Calculated properties

| formula | space group | case | functional | remark | result |
|---|---|---|---|---|---|
| monoclinic Cu<sub>2</sub>Ga<sub>2</sub>TeS<sub>3</sub> | C2, monoclinic | - | DFT-HSE06 | - | volume 21 Å³/atom |
| trigonal AlSbSiS | P3m1, trigonal | - | GAM | doubtful | mean electronic relative permittivity 8.000; long-wavelength refractive index (mean over directions) 2.828 |
| orthorhombic BaSrAu<sub>2</sub>P<sub>2</sub> | Imm2, orthorhombic | - | SOGGA | - | volume 23 Å³/atom |
| monoclinic Cd<sub>4</sub>Se<sub>2</sub>STe | Pm, monoclinic | - | DFT-PBEsol | - | volume 29 Å³/atom |
| Sr2MgZn | P4/mmm | +2.25% shear strain between [100] and [001] | PBEsol+SOC | - | density of states within about 0.2 eV of the Fermi level 0.751 states/eV per atom; mean Fermi velocity 4.232 10⁵ m/s; energy relative to the unstrained cell 1.134 meV/atom; shear stress 0.512 GPa |
| BaHf2O6Sr | Imm2 | - | DFT (LDA) | - | mean electron mass 0.58 m_e |
| tetragonal Lu<sub>2</sub>Ga | I4/mmm, tetragonal | constrained to the Y<sub>2</sub>Ga lattice | DFT-r2SCAN | - | resistivity from phonons at 300 K (in the basal plane) 31.40 μΩ cm; resistivity from phonons at 300 K (along c) 91.39 μΩ cm; electron-phonon coupling constant λ 0.416; electrons' mean free path at 300 K 4.873 nm |
| AgCu2GaS4 | I-42m | - | PBEsol+DMFT | - | largest lasting moment of a d shell in the paramagnet 0.028 μB; largest instantaneous moment of a d shell 0.454 μB; mass enhancement of the quasiparticles 1.013 |
| CdZn4STe4 | I-4 | - | PBEsol+D3(BJ) | doubtful: it includes the strain energy of another functional's geometry | energy of formation -0.4 eV/atom |
| monoclinic Ag<sub>2</sub>MgSiO<sub>4</sub> | C2/m, monoclinic | - | optB88-vdW | - | volume 11 Å³/atom |
| monoclinic TiNbSi<sub>2</sub> | C2/m, monoclinic | - | DFT-r2SCAN | - | density of states within about 0.2 eV of the Fermi level 0.506 states/eV per atom; mean Fermi velocity 5.106 10⁵ m/s; Drude plasma energy (mean over directions) 5.400 eV; resistivity times mean free path, ρλ (mean over directions) 10.82 10⁻¹⁶ Ω m² |
| hexagonal Ti<sub>3</sub>Ir<sub>2</sub>NiAl<sub>3</sub> | P-62m, hexagonal | - | DFT-HSE06 | - | volume 15 Å³/atom |
| triclinic HfTiTa<sub>8</sub>Mo<sub>2</sub> | P-1, triclinic | - | DFT-r2SCAN | - | computed band gap 0.0 eV |
| tetragonal Nb<sub>3</sub>TiRh<sub>2</sub> | P4mm, tetragonal | - | PET-OMat-S (machine-learned potential) | - | elastic constant C11 262.5 GPa; elastic constant C12 124.3 GPa; elastic constant C13 161.2 GPa; elastic constant C33 239.3 GPa; elastic constant C44 -9.58 GPa |
| triclinic BeZnGe<sub>2</sub>Sb<sub>3</sub>P | P1, triclinic | constrained to the BeZnSi<sub>2</sub>Sb<sub>3</sub>P lattice | evGW0@r²SCAN | - | computed band gap 0.7 eV |
| monoclinic Mg<sub>3</sub>Zn<sub>3</sub>Te<sub>5</sub>Se | Cm, monoclinic | - | SCAN0 | - | computed band gap 2.8 eV |
| Zr2TaNbGe2 | Immm | -3% biaxial strain in the (001) plane | PET-OMat-S (machine-learned potential) | without LO-TO splitting | top optical phonon 300 cm-1 |
| rhombohedral B<sub>3</sub>AlPSb<sub>3</sub> | R3m, rhombohedral | - | PET-OMAD-S (machine-learned potential) | - | volume 18 Å³/atom |
| AgCu2AsO4 | Pmn21 | - | DFT-r2SCAN | - | energy of formation -0.8 eV/atom |
| hexagonal Ti<sub>6</sub>Si<sub>2</sub>C | P-62m, hexagonal | - | r²SCAN+SOC | - | volume 14 Å³/atom |
| L12 TiPt3 | Pm-3m | at 4 GPa | DFT-PBEsol | - | density of states within about 0.2 eV of the Fermi level 0.421 states/eV per atom; mean Fermi velocity 2.631 10⁵ m/s |
| Rb4AuI3 | Cmmm | at 4 GPa | DFT-r2SCAN | without LO-TO splitting | top optical phonon 132 cm-1 |
| tetragonal Zr<sub>4</sub>Ta<sub>4</sub>AgAu<sub>3</sub> | I4mm, tetragonal | - | rVV10 | - | density of states within about 0.4 eV of the Fermi level 0.839 states/eV per atom |
| B2 TiCo | Pm-3m, cubic | +3% equibiaxial strain in (110), other strain components zero | DFT-r2SCAN | without LO-TO splitting | top optical phonon 228 cm-1 |
| orthorhombic Ga<sub>4</sub>NAs<sub>3</sub> | Pmm2, orthorhombic | - | DFT-HSE06 | - | density of states within about 0.2 eV of the Fermi level 0.013 states/eV per atom |
| MgPt6Ag | Fm-3m | - | PET-OMAD-S (machine-learned potential) | - | lowest optical phonon at the zone centre (negative if imaginary) 92.94 cm⁻¹ |
| Zr2SiPTe2 | P-4m2 | - | rev-vdW-DF2 | - | elastic constant C33 48.23 GPa; elastic constant C44 21.64 GPa; Poisson's ratio (Hill average) 0.219 |
| IrGe2 | Pnnm | - | DFT-r2SCAN | - | energy of formation -0.2 eV/atom |
| rhombohedral InGa<sub>4</sub>P<sub>2</sub>As<sub>3</sub> | R3m, rhombohedral | - | PET-OMAD-S (machine-learned potential) | - | shear modulus (Hill average) 35.33 GPa; Young's modulus (Hill average) 89.91 GPa; elastic constant C11 120.3 GPa; elastic constant C12 42.20 GPa; elastic constant C13 34.00 GPa; elastic constant C33 132.1 GPa |
| ScTiRuFe | F-43m | - | AM05 | - | energy of formation -0.4 eV/atom |
| trigonal Fe<sub>3</sub>Co<sub>4</sub>Ge<sub>2</sub> | P-3m1, trigonal | - | DFT (LDA) | - | net moment 1.3 μB/atom |
| rhombohedral LaHBrI | R3m, rhombohedral | - | DD-PBE0 | - | computed band gap 5.0 eV |